Computed values

Task: estimate the r²SCAN result for GaBiSeO6 (P-31c) (for T = 600 K).
Answer: lattice thermal conductivity 2.8 W/(m K), isotopically pure lattice thermal conductivity 2.8 W/(m K), lattice thermal conductivity in 100 nm grains 2.4 W/(m K), lattice thermal diffusivity 0.87 mm²/s, isochoric heat capacity 3.17 MJ/(m³ K) and heat capacity weighted anharmonic linewidth percent of frequency 4.0

Task: estimate the r²SCAN result for AlBa4SbO8 (Cmmm) (for T = 300 K).
Answer: lattice thermal conductivity (a) 5.3 W/(m K), lattice thermal conductivity (b) 4.1 W/(m K) and lattice thermal conductivity (c) 5.2 W/(m K)

Q: What does r²SCAN give for CrB-type YSi (for T = 600 K) (remark: metallic, and in good metals electrons carry most of the heat; by r2SCAN, their part is 31 W/(m K) at 300 K; the lattice part leaves out scattering by electrons, so may be too high)?
A: The lattice thermal conductivity (a) is 10 W/(m K), the lattice thermal conductivity (b) is 7.3 W/(m K) and the lattice thermal conductivity (c) is 9.7 W/(m K).

Q: What does r2SCAN+U give for VMg2F6 (P4_2/mnm) (for T = 600 K)?
A: The lattice thermal conductivity (a) is 5.9 W/(m K), the lattice thermal conductivity (b) is 5.9 W/(m K) and the lattice thermal conductivity (c) is 8.2 W/(m K).

Q: What does r2SCAN+rVV10 give for In4Ba5Te4S7 (Imm2) (for T = 600 K)?
A: The lattice thermal conductivity is 0.70 W/(m K), the isotopically pure lattice thermal conductivity is 0.70 W/(m K), the lattice thermal conductivity in 100 nm grains is 0.62 W/(m K), the lattice thermal diffusivity is 0.54 mm²/s, the isochoric heat capacity is 1.29 MJ/(m³ K) and the heat capacity weighted anharmonic linewidth percent of frequency is 4.7.

Task: estimate the r2SCAN+U result for Ni2CoP2O8 (P2_1) (for T = 300 K).
Answer: lattice thermal conductivity 6.0 W/(m K), isotopically pure lattice thermal conductivity 6.0 W/(m K), lattice thermal conductivity in 100 nm grains 4.0 W/(m K), lattice thermal diffusivity 2.3 mm²/s, isochoric heat capacity 2.57 MJ/(m³ K) and heat capacity weighted anharmonic linewidth percent of frequency 1.7

Q: What does r2SCAN+rVV10 give for Au3La3Sb4 (I-43d) (for T = 300 K)?
A: The lattice thermal conductivity is 1.6 W/(m K), the isotopically pure lattice thermal conductivity is 1.7 W/(m K), the lattice thermal conductivity in 100 nm grains is 1.0 W/(m K), the lattice thermal diffusivity is 1.0 mm²/s, the isochoric heat capacity is 1.55 MJ/(m³ K) and the heat capacity weighted anharmonic linewidth percent of frequency is 1.5.

Q: What does r2SCAN+rVV10 give for SiS2-type BeCl2 (for T = 600 K)?
A: The lattice thermal conductivity is 2.1 W/(m K), the isotopically pure lattice thermal conductivity is 2.1 W/(m K), the lattice thermal conductivity in 100 nm grains is 1.9 W/(m K), the lattice thermal diffusivity is 1.2 mm²/s, the isochoric heat capacity is 1.80 MJ/(m³ K) and the heat capacity weighted anharmonic linewidth percent of frequency is 7.5.